amorphous Ga-Zn-O with Ga:Zn = 5:1, O atom (bonded to 3 Ga and 1 Zn; 3.06 Å from the defect) at an O vacancy holding one H (charge -1; as H on metal; the missing O was bonded to 2 Ga and 2 Zn; nearest metals Ga at 1.4 Å, Ga at 1.7 Å, Ga at 2.1 Å, Ga at 3.0 Å and Ga at 3.6 Å) | r²SCAN (remark: such values missed their lab check; a learned potential made the glass; metals trap two of the electrons, and in HSE06 such forms are almost never as stable as charge +1) | ¹⁷O C_Q: -1.94 MHz | EFG asymmetry parameter η: 0.69
amorphous Ga-Zn-O with Ga:Zn = 1:2, O atom (bonded to 3 Zn; to 1 Ga and 2 Zn without the defect; 2.63 Å from the defect) at an O vacancy (charge 0; the missing O was bonded to 2 Ga and 2 Zn; nearest metals Ga at 1.6 Å, Ga at 1.7 Å, Zn at 2.6 Å, Zn at 2.8 Å and Zn at 3.3 Å) | LAK on r2SCAN geometries (remark: such values missed their lab check; a learned potential made the glass; includes a lasting rearrangement of the glass) | ¹⁷O C_Q: 4.89 MHz
In-Ga-Zn oxide (amorphous, 2:1:1 metal atomic ratio), O atom (bonded to 2 In and 1 Ga; 3.30 Å from the defect) at an O vacancy (charge +2; the missing O was bonded to 3 In and 1 Zn; nearest metals Zn at 2.1 Å, In at 2.2 Å, In at 2.8 Å, In at 2.9 Å and Ga at 3.1 Å) | LAK on r2SCAN geometries (remark: such values missed their lab check; a learned potential made the glass; includes a lasting rearrangement of the glass) | ¹⁷O C_Q: 4.55 MHz
amorphous Ga-Zn-O with Ga:Zn = 1:5, O atom (bonded to 1 Ga and 3 Zn; 3.17 Å from the defect) at interstitial H (charge -1; as H on metal; nearest metals Zn at 1.6 Å, Zn at 1.7 Å, Zn at 2.2 Å, Zn at 2.8 Å and Zn at 3.2 Å) | HSE06 on r2SCAN geometries (remark: such values missed their lab check; a learned potential made the glass; usually not the lowest form at this charge; includes a lasting rearrangement of the glass) | ¹⁷O C_Q: 3.17 MHz
In-Ga-Zn oxide (amorphous, 1:2:1 metal atomic ratio), O atom (bonded to 1 In, 1 Ga and 2 Zn; 3.47 Å from the defect) at interstitial H (charge -1; as a hydroxyl; nearest metals Ga at 2.5 Å, Ga at 2.6 Å, Zn at 2.6 Å, In at 2.8 Å and Ga at 2.8 Å) | LAK on r2SCAN geometries (remark: such values missed their lab check; a learned potential made the glass; it may ionize in a larger cell; metals trap two of the electrons, and in HSE06 such forms are almost never as stable as charge +1) | ¹⁷O C_Q: 2.01 MHz
In-Ga-Zn oxide (amorphous, 3:1:2 metal atomic ratio), O atom (bonded to 1 In, 1 Ga and 2 Zn; 3.91 Å from the defect) at an O vacancy (charge 0; the missing O was bonded to 2 In, 1 Ga and 1 Zn; nearest metals Ga at 1.5 Å, In at 1.9 Å, Zn at 2.0 Å, In at 2.6 Å and Ga at 3.0 Å) | LAK on r2SCAN geometries (remark: such values missed their lab check; a learned potential made the glass) | ¹⁷O C_Q: 3.32 MHz
a-InGaZnO₄ (low density, 5.53 g/cc), O atom (bonded to 2 Ga and 1 Zn at 1.88 to 1.97 Å), quenched sample no. 4, free of defects | r²SCAN (remark: such values missed their lab check; a learned potential made the glass) | ¹⁷O C_Q: 5.36 MHz | EFG asymmetry parameter η: 0.80
Ga₂O₃ with an amorphous structure, O atom (of a hydroxyl; neighbours Ga at 1.97 Å (which has 5 O), Ga at 2.14 Å (5 O), Ga at 2.16 Å (4 O); H at 1.001 Å; 1.0 Å from the defect) at interstitial H (charge -1; as a hydroxyl; nearest metals Ga at 2.6 Å, Ga at 2.6 Å, Ga at 2.8 Å, Ga at 2.8 Å and Ga at 2.9 Å) | LAK on r2SCAN geometries (remark: such values missed their lab check; a learned potential made the glass; metals trap two of the electrons, and in HSE06 such forms are almost never as stable as charge +1; the sign means little, as η is near 1) | ¹⁷O C_Q: -3.99 MHz | EFG asymmetry parameter η: 0.88
amorphous In-Zn-O with In:Zn = 2:1, O atom (bonded to 3 In and 1 Zn; 2.99 Å from the defect) at an O vacancy holding one H (charge -1; as H on metal; the missing O was bonded to 3 In; nearest metals In at 1.5 Å, In at 2.1 Å, In at 2.4 Å, Zn at 2.4 Å and In at 3.6 Å) | r²SCAN (remark: such values missed their lab check; a learned potential made the glass; it may ionize in a larger cell; metals trap two of the electrons, and in HSE06 such forms are almost never as stable as charge +1; includes a lasting rearrangement of the glass) | ¹⁷O C_Q: 2.24 MHz | EFG asymmetry parameter η: 0.24
amorphous In-Ga-O with In:Ga = 1:1, O atom (bonded to 2 In and 1 Ga; 3.00 Å from the defect) at an O vacancy holding one H (charge +1; as H on metal; the missing O was bonded to 2 In and 2 Ga; nearest metals In at 2.2 Å, Ga at 2.4 Å, Ga at 2.4 Å, In at 2.8 Å and Ga at 3.4 Å) | r²SCAN (remark: such values missed their lab check; a learned potential made the glass) | ¹⁷O C_Q: 5.98 MHz | EFG asymmetry parameter η: 0.73
amorphous In-Ga-O with In:Ga = 3:1, O atom (bonded to 2 In and 1 Ga; 3.67 Å from the defect) at interstitial H (charge +1; as a hydroxyl; nearest metals In at 2.5 Å, In at 2.7 Å, In at 2.7 Å, In at 2.9 Å and In at 3.0 Å) | HSE06 on r2SCAN geometries (remark: such values missed their lab check; a learned potential made the glass; includes a lasting rearrangement of the glass) | ¹⁷O C_Q: 5.66 MHz
In-Ga-Zn oxide (amorphous, 2:1:3 metal atomic ratio), O atom (bonded to 2 In and 1 Zn; to 3 In and 1 Zn without the defect; 3.13 Å from the defect) at an O vacancy (charge 0; the missing O was bonded to 2 In and 2 Zn; nearest metals Zn at 1.6 Å, In at 1.7 Å, In at 2.4 Å, Zn at 2.4 Å and Zn at 3.7 Å) | LAK on r2SCAN geometries (remark: such values missed their lab check; a learned potential made the glass) | ¹⁷O C_Q: -4.57 MHz
In-Ga-Zn oxide (amorphous, 1:3:2 metal atomic ratio), O atom (bonded to 1 In, 1 Ga and 2 Zn; 2.72 Å from the defect) at interstitial H (charge +1; as a hydroxyl; nearest metals Zn at 2.4 Å, In at 2.4 Å, Zn at 2.5 Å, Zn at 2.7 Å and Zn at 2.7 Å) | r²SCAN (remark: such values missed their lab check; a learned potential made the glass; the sign means little, as η is near 1) | ¹⁷O C_Q: -2.87 MHz | EFG asymmetry parameter η: 0.94
In-Ga-Zn oxide (amorphous, 5:1:3 metal atomic ratio), O atom (bonded to 3 In and 1 Zn; 2.80 Å from the defect) at an O vacancy (charge 0; the missing O was bonded to 3 In and 1 Zn; nearest metals In at 1.7 Å, In at 1.8 Å, In at 2.7 Å, Zn at 2.7 Å and In at 3.6 Å) | HSE06 on r2SCAN geometries (remark: such values missed their lab check; a learned potential made the glass) | ¹⁷O C_Q: 2.75 MHz
In-Ga-Zn oxide (amorphous, 2:2:1 metal atomic ratio), O atom (bonded to 3 Ga; 3.14 Å from the defect) at interstitial H (charge +1; as a hydroxyl; nearest metals Ga at 2.5 Å, In at 2.7 Å, Ga at 2.8 Å, Zn at 2.8 Å and In at 2.9 Å) | r²SCAN (remark: such values missed their lab check; a learned potential made the glass) | ¹⁷O C_Q: 5.53 MHz | EFG asymmetry parameter η: 0.28
In-Ga-Zn oxide (amorphous, 4:1:1 metal atomic ratio), O atom (bonded to 3 In and 1 Zn at 2.07 to 2.25 Å), quenched sample no. 2, free of defects | LAK on r2SCAN geometries (remark: such values missed their lab check; a learned potential made the glass; the sign means little, as η is near 1) | ¹⁷O C_Q: -2.27 MHz
amorphous Ga-Zn-O with Ga:Zn = 1:1, O atom (bonded to 1 Ga and 3 Zn; to 1 Ga and 2 Zn without the defect; 2.30 Å from the defect) at an O vacancy (charge +2; the missing O was bonded to 1 Ga and 3 Zn; nearest metals Ga at 2.1 Å, Zn at 2.2 Å, Zn at 2.2 Å, Zn at 2.2 Å and Ga at 3.0 Å) | r²SCAN (remark: such values missed their lab check; a learned potential made the glass; includes a lasting rearrangement of the glass) | ¹⁷O C_Q: -2.54 MHz | EFG asymmetry parameter η: 0.88
amorphous In-Zn oxide (In:Zn = 1:5), O atom (bonded to 4 Zn; 2.89 Å from the defect) at interstitial H (charge +1; as a hydroxyl; nearest metals Zn at 2.4 Å, Zn at 2.5 Å, Zn at 2.5 Å, Zn at 2.6 Å and Zn at 2.7 Å) | HSE06 on r2SCAN geometries (remark: such values missed their lab check; a learned potential made the glass; includes a lasting rearrangement of the glass) | ¹⁷O C_Q: -2.24 MHz
amorphous In-Ga oxide (In:Ga = 1:2), O atom (bonded to 1 In and 2 Ga; 3.11 Å from the defect) at an O vacancy holding one H (charge +1; as H on metal; the missing O was bonded to 4 Ga; nearest metals Ga at 1.8 Å, Ga at 2.0 Å, Ga at 2.2 Å, Ga at 2.2 Å and Ga at 3.3 Å) | r²SCAN (remark: such values missed their lab check; a learned potential made the glass) | ¹⁷O C_Q: 5.48 MHz | EFG asymmetry parameter η: 0.20
amorphous In-Ga-Zn oxide (In:Ga:Zn = 1:3:6), O atom (bonded to 1 In, 1 Ga and 2 Zn at 1.93 to 2.10 Å), defect-free, quenched sample 2 | LAK on r2SCAN geometries (remark: such values missed their lab check; a learned potential made the glass) | ¹⁷O C_Q: -2.42 MHz
In-Ga-Zn oxide (amorphous, 10:1:1 metal atomic ratio), O atom (bonded to 3 In and 1 Ga; 3.56 Å from the defect) at an O vacancy (charge +2; the missing O was bonded to 4 In; nearest metals In at 2.1 Å, In at 2.3 Å, In at 2.7 Å, In at 2.9 Å and In at 3.2 Å) | HSE06 on r2SCAN geometries (remark: such values missed their lab check; a learned potential made the glass) | ¹⁷O C_Q: 2.03 MHz
amorphous In-Ga-O with In:Ga = 2:1, O atom (bonded to 2 In and 1 Ga; 2.46 Å from the defect) at an O vacancy holding two H (charge 0; as two H on metals; the missing O was bonded to 3 In and 1 Ga; nearest metals Ga at 1.9 Å, In at 2.2 Å, In at 2.3 Å, In at 2.5 Å and In at 3.4 Å) | HSE06 on r2SCAN geometries (remark: such values missed their lab check; a learned potential made the glass) | ¹⁷O C_Q: 4.07 MHz
In-Ga-Zn oxide (amorphous, 5:1:6 metal atomic ratio), O atom (bonded to 3 In and 1 Zn; 3.24 Å from the defect) at an O vacancy holding one H (charge -1; as H on metal; the missing O was bonded to 1 In, 1 Ga and 1 Zn; nearest metals In at 1.7 Å, In at 2.0 Å, In at 2.3 Å, Zn at 2.3 Å and Zn at 3.7 Å) | r²SCAN (remark: such values missed their lab check; a learned potential made the glass; the structure isn't a minimum in HSE06; metals trap two of the electrons, and in HSE06 such forms are almost never as stable as charge +1) | ¹⁷O C_Q: -2.40 MHz | EFG asymmetry parameter η: 0.48
amorphous In-Ga oxide (In:Ga = 1:5), O atom (bonded to 4 Ga at 1.92 to 2.28 Å), defect-free, quenched sample 2 | LAK on r2SCAN geometries (remark: such values missed their lab check; a learned potential made the glass; the sign means little, as η is near 1) | ¹⁷O C_Q: 1.57 MHz
amorphous In2O3, O atom (bonded to 3 In; 3.43 Å from the defect) at an O vacancy holding two H (charge +2; as one H on metal and a hydroxyl; the missing O was bonded to 4 In; nearest metals In at 1.9 Å, In at 2.2 Å, In at 2.3 Å, In at 2.5 Å and In at 3.7 Å) | r²SCAN (remark: such values missed their lab check; a learned potential made the glass) | ¹⁷O C_Q: 4.92 MHz | EFG asymmetry parameter η: 0.72
In-Ga-Zn oxide (amorphous, 1:1:2 metal atomic ratio), O atom (bonded to 2 In and 1 Zn; to 2 In and 2 Zn without the defect; 1.78 Å from the defect) at interstitial H (charge +1; as a hydroxyl; nearest metals Zn at 2.3 Å, In at 2.5 Å, Zn at 2.6 Å, In at 2.7 Å and Zn at 3.2 Å) | LAK on r2SCAN geometries (remark: such values missed their lab check; a learned potential made the glass) | ¹⁷O C_Q: 3.69 MHz
In-Ga-Zn oxide (amorphous, 2:1:2 metal atomic ratio), O atom (bonded to 3 In and 1 Zn; 3.48 Å from the defect) at an O vacancy holding two H (charge 0; as two H on metals; the missing O was bonded to 2 In and 2 Zn; nearest metals In at 2.2 Å, In at 2.2 Å, Zn at 2.6 Å, Zn at 3.1 Å and In at 3.7 Å) | r²SCAN (remark: such values missed their lab check; a learned potential made the glass) | ¹⁷O C_Q: -2.70 MHz | EFG asymmetry parameter η: 0.69
In-Ga-Zn oxide (amorphous, 3:2:1 metal atomic ratio), O atom (bonded to 3 In and 1 Ga; 3.33 Å from the defect) at interstitial H (charge +1; as a hydroxyl; nearest metals Ga at 2.4 Å, In at 2.6 Å, Zn at 2.6 Å, Ga at 2.8 Å and In at 3.1 Å) | r²SCAN (remark: such values missed their lab check; a learned potential made the glass) | ¹⁷O C_Q: -2.18 MHz | EFG asymmetry parameter η: 0.83
amorphous In-Ga-Zn oxide (In:Ga:Zn = 1:1:4), O atom (bonded to 1 In, 1 Ga and 1 Zn at 1.83 to 2.18 Å), defect-free, quenched sample 2 | r²SCAN (remark: such values missed their lab check; a learned potential made the glass) | ¹⁷O C_Q: 5.18 MHz | EFG asymmetry parameter η: 0.47
amorphous In-Zn-O with In:Zn = 1:1, O atom (bonded to 1 In and 3 Zn at 2.00 to 2.06 Å), quenched sample no. 3, free of defects | r2SCAN with semicore states (remark: such values missed their lab check; a learned potential made the glass) | ¹⁷O C_Q: -2.47 MHz